| crystal | symmetry | functional | spectrally averaged (700–1350 nm) volume-normalised absorption of a small nanosphere in water [μm² per μm³] | spectrally averaged (400–700 nm) volume-normalised absorption of a small nanosphere in water [μm² per μm³] |
|---|---|---|---|---|
| Li2PtSi | F-43m | DFT (r2SCAN) | 1.5 | 50.2 |